First-principles data

## zinc telluride (ZnTe) [No. 216], point defect Fe$_{\mathrm{Zn}}$, neutral charge state, spin moment 4 μ$_{B}$, defect density 1×10²⁰ cm⁻³
r2SCAN + T-matrix and Boltzmann transport results
remark: this method missed its lab check; leaves out scattering by the defect's spin or reorientation
average rate of phonon scattering by defects at 0.5 THz from bond-stiffness changes alone: 0.024 ns⁻¹
average rate of phonon scattering by defects at 1 THz from bond-stiffness changes alone: 0.56 ns⁻¹
average rate of phonon scattering by defects at 1.5 THz from bond-stiffness changes alone: 5.2 ns⁻¹
average rate of phonon scattering by defects at 2 THz from bond-stiffness changes alone: 6.1 ns⁻¹

## Sc-doped tetragonal (P42/nmc) HfO$_{2}$ with Sc on 6.25% of cation sites and compensating vacancies on 1.56% of O sites, in-plane cell vectors of the polar phase's (111) plane scaled by +2% biaxial strain, own orientation of lowest energy, one special quasi-random Hf$_{30}$Sc$_{2}$O$_{63}$ cell
r2SCAN+rVV10 results
remark: the tetragonal cell is distorted, and is tetragonal only on average
average effective coordination number of Sc: 5.7

## monoclinic HfO2 [P21/c], Os on Hf's site, charge -1, spin 1/2, about C1 symmetry, nucleus: O with 1 Os at 2.01 Å and 2 Hf at 2.03 to 2.07 Å, 2.01 Å from the atom with the most spin
HSE results
¹⁷O HFC principal value A$_{ii}$ (lowest in magnitude): 2.24 MHz
¹⁷O principal hyperfine coupling constant (middle by magnitude): 5.03 MHz
principal component of A(¹⁷O) with the largest absolute value: -12.1 MHz
core-polarization contribution to the ¹⁷O isotropic hyperfine coupling constant: 2.42 MHz

## elementary step AlClF* + * → AlF* + Cl* on NiAl(100) with Al termination
harmonic transition-state theory on optB88-vdW//rev-vdW-DF2 results
remark: the same calculation in rev-vdW-DF2 missed its lab check on barriers
log10 of the forward rate coefficient in s⁻¹ at 200 °C: 10.5
log10 of the forward rate coefficient in s⁻¹ at 300 °C: 10.9
log10 of the forward rate coefficient in s⁻¹ at 400 °C: 11.2
common logarithm of the rate constant of the back reaction in s⁻¹ per site, at 300 °C and unit coverages: 7.1

## tantalum diboride (TaB$_{2}$) [No. 191], vacancy-mediated migration of Mn, on the Ta sublattice, in a pair with one Ta vacancy
RPBE on r2SCAN geometries results
transition-state manganese magnetic moment: 1.77 Bohr magnetons

## amorphous phase of In-Ga-Zn-O with 2:3:1 cation stoichiometry, O atom (bonded to 4 In; 3.74 Å from the defect) at interstitial H (charge -1; as H on metal; nearest metals In at 1.8 Å, Zn at 1.9 Å, Ga at 2.3 Å, In at 2.6 Å and In at 3.5 Å)
r²SCAN results
remark: such values missed their lab check; a learned potential made the glass; usually not the lowest form at this charge; includes a lasting rearrangement of the glass; the sign means little, as η is near 1
oxygen-17 quadrupolar coupling C_Q: -3.51 MHz
quadrupolar asymmetry: 0.94

## amorphous phase of In-Ga-Zn-O with 1:2:1 cation stoichiometry, Ga atom (bonded to 4 O at 1.78 to 1.90 Å), quenched structure 7, no defects
r²SCAN results
remark: such values missed their lab check; a learned potential made the glass
nuclear quadrupole coupling constant C_Q of ⁷¹Ga: 22.8 MHz
quadrupolar asymmetry: 0.78

## Si-terminated PtSi(011) surface with one Si atom at 3.1 Å depth replaced by Nb, indexed with b < a < c, Nb off-site after relaxation
RPBE on rescaled rev-vdW-DF2 geometries results
remark: the same calculation in rev-vdW-DF2 missed its lab check on pure metals
substitution energy E$_{sub}$ (Nb on the Si site, elemental solid reference states): 1.33 eV
E$_{segr}$ from a like site at 5.1 Å depth to this site (negative if exothermic): -0.47 eV

## bare (111)-oriented Ir, band of the bend of SiH bonded to three Ir (the lower in wavenumber of 2 such; one mode per cell) at the reacting site after the step SiH3* → SiH2* + H* (earlier: SiH4 dissociates at its bond to H), 1.0 nm² surface cell
r2SCAN+rVV10 results
remark: not checked against measurements; one H had left the Si atom beforehand, which the equation doesn't show; the product may have lower forms
out-of-plane IR intensity per cell: 0.0 km/mol

## GaSb [F-43m], in uniaxial strain normal to (100), lateral lattice held
r²SCAN results
small-strain longitudinal modulus: 85 GPa

## beta-Ga2O3 [C2/m], Fe on Ga's site next to Li on Ga's site, charge 0, spin 5/2, on the Ga site with 4 O at a mean 1.84 Å and the Ga site with 6 O at a mean 2.00 Å, about C1 symmetry, nucleus: Ga with 6 O at 1.93 to 2.07 Å, 4.68 Å from the atom with the most spin
PBEsol on HSE06 geometries results
remark: not a gapped ground state in this method
C$_{Q}$(⁶⁹Ga): 10.4 MHz
integrated spin magnetization in the atom's Voronoi volume: -0.006 electrons

## (110) facet of RuAl, Al/Ru-terminated, with adsorbed N(CH$_{3}$)$_{3}$, supercell area of 1.01 nm²
r2SCAN+rVV10//rev-vdW-DF2 results
remark: not checked against measurements; the slab's lower magnetic state isn't used
average chemisorption or physisorption energy per adsorbate at 1.0 per nm², negative if bound: -1.25 eV
average chemisorption or physisorption energy per adsorbate at 2.0 per nm², negative if bound: -1.19 eV

## H-covered Ge(111) with one adatom bound to each topmost Ge, etch step (*Ge)SiH(OH)2 + HF(g) + H2O(g) → *GeH + H2O(g) + SiHF(OH)2(g) (HF breaking the last Si-Ge back bond, with H2O as the proton's relay), cell area 1.25 nm²
r2SCAN+rVV10 results
zero-point energy correction to the barrier relative to the adsorbed reactant: 0.00 eV
zero-point vibrational energy (ZPVE) contribution to the transition state energy relative to isolated reactants: 0.21 eV
ZPVE correction to ΔE$_{coads}$ of the two molecules in the pre-reaction state: 0.21 eV
ZPE correction to the reaction energy (separated reactants → separated products): 0.01 eV

## 4H-silicon carbide, F$_{\mathrm{C}}$-C$_{\mathrm{Si}}$ pair, hk pair with h on the Si sublattice and k on the C sublattice, net magnetic moment 0 μB when the charge is +1 and 1 μB when it is 0
HISS results
remark: may be a broken-symmetry spin state; one vibration describes it poorly; such values missed their lab check
Huang–Rhys factor in charge state +1, starting from the geometry of charge state 0: 24
effective vibrational energy ħΩ of the charge +1 state along the +1/0 configuration coordinate: 34 meV
Huang–Rhys factor in charge state 0, starting from the geometry of charge state +1: 23
effective vibrational energy ħΩ of the charge 0 state along the +1/0 configuration coordinate: 34 meV

## amorphous oxide of In and Ga in the atomic ratio 1:5, O atom (bonded to 3 Ga; 3.24 Å from the defect) at an O vacancy holding one H (charge -1; as H on metal; the missing O was bonded to 1 In and 2 Ga; nearest metals Ga at 1.7 Å, In at 1.8 Å, Ga at 2.2 Å, Ga at 3.2 Å and Ga at 3.3 Å)
r²SCAN results
remark: such values missed their lab check; a learned potential made the glass; metals trap two of the electrons, and in HSE06 such forms are almost never as stable as charge +1
oxygen-17 quadrupolar coupling C_Q: 4.81 MHz
quadrupolar asymmetry: 0.53

## a-InGaZnO$_{4}$ model prepared by cooling at 3 K/ps, O atom (bonded to 1 In, 2 Ga and 1 Zn; 2.96 Å from the defect) at interstitial H (charge +1; as a hydroxyl; nearest metals In at 2.6 Å, In at 2.6 Å, In at 2.6 Å, Zn at 2.7 Å and Zn at 3.0 Å)
LAK on r2SCAN geometries results
remark: such values missed their lab check; a learned potential made the glass
oxygen-17 quadrupolar coupling C_Q: 2.78 MHz

## ordered Hf$_{0.5}$Zr$_{0.5}$O$_{2}$ [No. 7], H$_{\mathrm{i}}$-Y$_{\mathrm{Hf}}$ pair, polar orthorhombic phase, Hf and Zr in alternate (001) planes, charge -1, spin 1/2, about C1 symmetry, nucleus: Y with 7 O at 2.16 to 2.38 Å and 1 H at 2.41 Å, part of the defect, 3.39 Å from the atom with the most spin
r2SCAN on HSE06 geometries results
remark: this charge is never the stable one
integrated spin magnetization in the atom's Voronoi volume: 0.020 electrons

## gaseous Co(CO)2(thf), name: dicarbonyl(tetrahydrofuran)cobalt
ωB97M-V//ωB97X-D3(BJ) results
remark: not checked against measurements; a ground state's spin is unsure
EA_ad (anion is a loosely bound fragment complex): 0.26 eV

## Sn_B-doped cubic BN (F-43m) at 6.25% B-site occupancy (5.3×10^21 cm^-3), neutral dopants in a periodic supercell, undoped r2SCAN lattice parameters, without SOC
TASK on r2SCAN geometries results
remark: not checked against measurements
valence-band shift ΔE$_{v}$ relative to the undoped crystal, aligned at the host cores: -0.009 eV
spectral weight retained by the valence band edge: 85 %
tin character of the valence band edge: 4.4 %
conduction-band shift ΔE$_{c}$ relative to the undoped crystal, aligned at the host cores: -0.438 eV
unfolded weight at the conduction band edge E$_{c}$: 93 %
proportion of the CBM wavefunction residing on Sn: 21 %

## 2H-tungsten diselenide, O$_{\mathrm{Se}}$-Nb$_{\mathrm{W}}$ pair, 2H, expt. lattice, -1 charge state
r²SCAN results
remark: such values missed their lab check, which had only other elements
initial-state E$_{B}$(defective) − E$_{B}$(pristine) for W 4f, averaged over 2 atoms 2.4 Å from the defect center: -0.16 eV
initial-state Se 3d core-level binding energy shift relative to the pristine crystal for an atom 2.5 Å from the defect center: -0.65 eV
initial-state E$_{B}$(defective) − E$_{B}$(pristine) for Se 3d, averaged over 2 atoms 2.8 Å from the defect center: -0.67 eV
initial-state E$_{B}$(defective) − E$_{B}$(pristine) for Se 3d, averaged over 2 atoms 3.4 Å from the defect center: -0.61 eV
initial-state E$_{B}$(defective) − E$_{B}$(pristine) for W 4f, averaged over 2 atoms 3.5 Å from the defect center: -0.42 eV
initial-state E$_{B}$(defective) − E$_{B}$(pristine) for Se 3d, averaged over 2 atoms 3.5 Å from the defect center: -0.38 eV

## Ca-doped polar orthorhombic ZrO$_{2}$ (Pca2₁) with Ca on 6.25% of cation sites and charge-compensating vacancies on 3.12% of O sites, Zr$_{30}$Ca$_{2}$O$_{62}$ SQS (one configuration), (111) film, in-plane strain 0% biaxial, single domain, long axis labelled 1, polarization axis labelled 3 with its sense taken from the fluorite parent
r2SCAN+rVV10 results
remark: not checked against measurements; the polar phase is strongly distorted
stiffness tensor element c$_{11}$: 324 GPa
stiffness tensor element c$_{22}$: 408 GPa
stiffness tensor element c$_{33}$: 402 GPa
stiffness tensor element c$_{23}$: 134 GPa
stiffness tensor element c$_{13}$: 107 GPa
stiffness tensor element c$_{12}$: 130 GPa

## the reaction SiH3N(CH3)2* → N(CH3)2* + SiH3* on Ni-terminated δ-Ni2Si(100) (axes b < a < c) precovered with 22.9 Ni per nm², 1.05 nm² cell
harmonic transition-state theory on RPBE//rev-vdW-DF2 results
remark: a pose with a barely broken bond is lower; an adsorbed state may be short-lived; it may split as it lands; may be too fast, as any rise to the separated fragments isn't counted
log10 of the forward rate coefficient in s⁻¹ at 200 °C: 1.0
log10 of the forward rate coefficient in s⁻¹ at 300 °C: 3.1
log10 of the forward rate coefficient in s⁻¹ at 400 °C: 4.5

## silicon (Si) [No. 227], ordered O-for-Si substitution (1 per 16 Si sites), uncharged Si$_{15}$O cell in space group Imm2 (No. 44)
r²SCAN results
remark: good to about 1 Å³
ΔV per O atom vs. the undoped host: -3.5 Å3

## amorphous phase of In-Ga-Zn-O with 10:1:1 cation stoichiometry, In atom (bonded to 5 O; 3.09 Å from the defect) at an O vacancy holding one H (charge -1; as H on metal; the missing O was bonded to 2 In and 1 Ga; nearest metals In at 1.6 Å, In at 2.1 Å, Ga at 2.4 Å, Zn at 3.6 Å and In at 3.9 Å)
r²SCAN results
remark: not checked against measurements; a learned potential made the glass; it may ionize in a larger cell; metals trap two of the electrons, and in HSE06 such forms are almost never as stable as charge +1; without the cell's charged background, about 0.2 eV higher per unit of positive charge; with the core hole its sign may differ
In 1s BE shift (initial state only) vs. mean In BE of the defect-free film: 0.47 eV
initial-state contribution to the In 1s binding energy shift, referenced to the same atom with no defect present: 0.02 eV